Calculated properties

## TiCrRuAl in F-43m
r2SCAN shifted to the HSE06 gap results
refractive index at long wavelengths: 5.14
electronic permittivity: 26.4
refractive index at 589 nm: 4.98
onset of direct absorption at 1 per μm: 0.69 eV
calculated onset above band gap: 0.03 eV
onset of direct absorption at 10 per μm: 1.38 eV

## monoclinic C16H14BaO8 in C2/c, #15
r2SCAN+rVV10 results
electrons per atom (filled shells, O 2p): 4.8
band centre from the valence band top (filled shells, O 2p): -2.91 eV

## tetragonal VMnNi6 in P4/mmm, #123
r²SCAN results
interband ε2 (0.5 eV): 51
interband ε2 (0.75 eV): 62
interband ε2 (1 eV): 73
interband ε2 (1.25 eV): 67
interband ε2 (1.5 eV): 52
interband ε2 (2 eV): 41

## rhombohedral Mg2BiS in R-3m, #166
r²SCAN results
reflectance (450 nm): 39 %
reflectance (550 nm): 47 %
reflectance (633 nm): 44 %
reflectance (650 nm): 43 %

## triclinic C16H14CuI2N2O5 in P-1, #2
r2SCAN+rVV10 results
mean Bader charge (N): -1.32 e
mean Bader charge (H): 0.18 e
mean Bader charge (Cu): 1.21 e
mean Bader charge (C): 0.32 e
mean Bader charge (O): -1.25 e
mean Bader charge (I): 0.04 e

## monoclinic Cs6Au2OBr2 in C2/m, #12
r2SCAN+rVV10 results
energy of formation: -1.11 eV/atom

## orthorhombic NbV5Mo6 in Immm, #71
r²SCAN results
mean Bader basin volume (Nb): 14.4 Å³
mean Bader basin volume (V): 10.9 Å³
mean Bader basin volume (Mo): 17.9 Å³

## tetragonal RbNa2VS4 in I-42m, #121
r2SCAN+rVV10 results
electron mass (in the ab plane): 1.5 m_e
electron mass (along c): 1.2 m_e